Calculated properties

Within DFT (PBEsol), a P-on-Te substitution (PTe) (site 2 of 4) in a sheet of ordered W0.5Mo0.5Te2 (4.17% P doping) is found to have a density of states within about 0.4 eV of the Fermi level of 0.271 states/eV per atom.
Within r2SCAN meta-GGA, a (11-20) film of ZrB2 (about 8 Å thick) is found to have a density of states within about 0.2 eV of the Fermi level of 0.392 states/eV per atom.
the Si2N2O(010) surface (Cmc2_1) (t_film = 11.1 Å) was studied in DFT (PBE), where its surface energy equals 2.00 J/m².
An Al-on-Cd substitution (AlCd) in ordered Zn0.5Cd0.5O (P-4m2) (site fraction 1/8) was studied in DFT (PBEsol), where its substitution energy equals -4.64 eV.
Within PBE+D3(BJ), a nanosheet of ordered Mg0.5Cd0.5I2 (C2/m) (2-layer slab) is found to have an ionization potential of 6.24 eV.
the Sn2Pb3S5(010) surface (C2/m) (t_film = 6.3 Å) was studied in DFT (PBEsol), where its work function equals 3.94 eV.
ordered Sc0.75Al0.25N (C2/m) was studied in r2SCAN+D3(BJ), where its calculated smallest direct gap equals 1.734 eV.
Within revPBE, Cd2P3I (C2/c) (remark: doubtful: it includes the strain energy of another functional's geometry) is found to have a formation energy of -0.25 eV per atom.
Neutral Al on the Ga site (AlGa) in AlGaBAs3 (P3m1) (24-atom supercell, elemental reference states) was studied in optB88-vdW (remark: doubtful: it includes the strain energy of another functional's geometry), where its formation energy equals -0.46 eV.
Within DFT (PBEsol), the (11-20) surface of ZrTi2C (P63/mmc) (7.6 Å film) is found to have a calculated band gap of 0.00 eV.
the Bi2Li2Se3S(100) surface (Imm2) (t_film = 8.4 Å) was studied in DFT-LDA, where its ionization potential equals 5.02 eV.
the AlCo2Si2(11-20) surface (P-3m1) (t_film = 3.9 Å) was studied in MACE-MPA-0 (machine-learned potential), where its surface energy equals 1.57 J/m².